DFT results

| crystal | case | method | remark | result |
|---|---|---|---|---|
| reaction Al(acac)* → Al* + acac* on Al/Ni-terminated NiAl(110) | acac: acetylacetonate | RPBE//rev-vdW-DF2 | this method puts whole depositions too far uphill | energy of reaction with all species adsorbed separately 1.85 eV |
| Al–F bond cleavage (Al(CH<sub>3</sub>CH(CH<sub>2</sub>)CH<sub>3</sub>)2F* → Al(CH<sub>3</sub>CH(CH<sub>2</sub>)CH<sub>3</sub>)2* + F*) on the Al/Co termination of CoAl(110) | - | RPBE//rev-vdW-DF2 | this method puts whole depositions too far uphill | energy of reaction with all species adsorbed separately 0.52 eV |
| clean tungsten (110) surface | reaction ZrCl4 → ZrCl3* + Cl* at a full inhibitor layer of butanethiol (bound by BuSH → C4H9* + S* + ½ H2; 2.7 per nm²), 1.48 nm² surface unit cell | rev-vdW-DF2//r2SCAN+rVV10 | not checked against measurements; the inhibitors move aside, over an unknown barrier | reaction energy before product desorption, relative to the separated reactants -0.77 eV |
| CH<sub>3</sub>OH* → CH<sub>2</sub>OH* + H* on EtCp-precovered Ru(0001) (1.9 EtCp/nm²) | 1.59 nm² surface supercell | r2SCAN+rVV10//rev-vdW-DF2 | not checked against measurements | energy of reaction with all species adsorbed separately -0.49 eV |
| clean copper (111) surface | reaction HfI4 → HfI3* + I* at a full inhibitor layer of acetylacetone (enol) (bound by Hacac → C5H7O2* + ½ H2; 2.7 per nm²), 1.48 nm² surface unit cell | rev-vdW-DF2//r2SCAN+rVV10 | not checked against measurements; the inhibitors move aside, over an unknown barrier | reaction energy before product desorption, relative to the separated reactants -2.76 eV |
| the reaction NH3* + Cl* → NH2* + HCl* on Mo/Si-terminated tetragonal MoSi2(110) | - | r2SCAN+rVV10//rev-vdW-DF2 | not checked against measurements | energy of reaction with all species adsorbed separately 1.28 eV |
| CH<sub>3</sub>O_ads → CH<sub>3</sub>_ads + O_ads on silicon-terminated Mo<sub>3</sub>Si(110) | - | optB88-vdW//rev-vdW-DF2 | not checked against measurements | energy of reaction with all species adsorbed separately -0.72 eV |
| amorphous MoO<sub>3</sub> with 4.1 × 10¹⁴ OH/cm² (model of Mo native oxide) | reaction HfI4 → HfI3* + I*, 1.46 nm² surface unit cell | rev-vdW-DF2//r2SCAN+rVV10 | not checked against measurements; one patch of a glass that a learned potential made; the path is probably at a poor site | reaction energy before product desorption, relative to the separated reactants -1.18 eV |
| H/Si(100)-(2×1) with H-Si-Si-H dimers | etch step (*Si)2(*SiH)SiF + HF(g) → (*Si)2SiF2 + *SiH2 (HF breaking the Si-Si dimer bond; doped with P; P in place of a subsurface Si, two bonds from the site), 1.18 nm² supercell | rev-vdW-DF2//r2SCAN+rVV10 | not checked against measurements; a state is metallic, and so sensitive to the k-mesh; for very heavy doping, and the dopant's effect is uncertain by about 0.1 eV | reaction energy from separated reactants to product -1.25 eV |
| the reaction Ir(CH3)F5* + H* → IrF5* + CH4* on Al/Ir-terminated IrAl(110) | - | rev-vdW-DF2 | this method puts whole depositions too far uphill | energy of reaction with all species adsorbed separately -1.19 eV |
| β-Si3N4(0001) with 6.0 OH and 6.0 NH per nm², carrying the product of O-H* + Ru(EtCp)2 → O-Ru(EtCp)* + EtCpH | reaction Ru(EtCp)* + H2 → RuH* + EtCpH, 1.50 nm² surface unit cell | ωB97M-V//r2SCAN+rVV10 | not checked against measurements; the slab has a lower form | reaction energy before product desorption, relative to the separated reactants 0.31 eV; net reaction energy with reactants and products at infinite separation and the surface annealed 3.02 eV |
| reaction Co(iPr-amd)* + O* → Co(CH3CH(CH2)NC(CH3)NCH(CH3)CH3)* + OH* on Co(0001) | iPr-amd: N,N'-diisopropylacetamidinate | rev-vdW-DF2 | this method puts whole depositions too far uphill | energy of reaction with all species adsorbed separately 0.20 eV |
| Si<sub>0.5</sub>Ge<sub>0.5</sub>(100)(2×1) with two Cl per dimer (one on each atom) | etch step (*Si)GeCl3 → *SiCl + GeCl2(g) (GeCl2 leaving; once the site has reacted with 2 HCl), initial-state bond distances at the Ge site: 2.15, 2.16 and 2.16 Å to Cl, 2.45 Å to Si, with two of these bonds (2.16, 2.45 Å) breaking, surface cell of 1.22 nm² | r2SCAN+rVV10 | this method missed its lab check on desorption; includes the strain of a crowded layer; may include the relief of strain in an etched pit; one random arrangement of the alloy | reaction energy to separated products 0.21 eV; desorption energy of the gas-phase product 0.34 eV |
| dissociation of adsorbed MoCl<sub>2</sub> into adsorbed MoCl and Cl on Cl-precovered Mo(110) (7.1 Cl atoms per nm²) | 1.12 nm² surface supercell | rev-vdW-DF2 | this method puts whole depositions too far uphill; the layer rearranges into a higher form than its reference, and a lower one may exist | energy of reaction with all species adsorbed separately 0.00 eV |
| fluorinated β-Ga<sub>2</sub>O<sub>3</sub>(010) with 11.6×10¹⁴ F/cm² | ligand transfer F* + BCl3 → Cl* + BFCl2, which hands Cl to a top Ga atom (originally bonded to 3 F and 2 O; already with 2 Cl in place of as many F), surface unit cell of 1.37 nm² | rev-vdW-DF2//r2SCAN+rVV10 | not checked against measurements; the ligand ends on another atom; the surface is metastable, as it has a lower form | energy of reaction between the separated reactants and the separated products -0.89 eV |
| decomposition AlH(CH<sub>3</sub>)<sub>2</sub>Cl* → Al(CH<sub>3</sub>)<sub>2</sub>Cl* + H* over Al-terminated γ-TiAl(110) | - | optB88-vdW//rev-vdW-DF2 | this method puts whole depositions too far uphill; a bond is so stretched that an adsorbate may be little more than its pieces | energy of reaction with all species adsorbed separately -0.50 eV |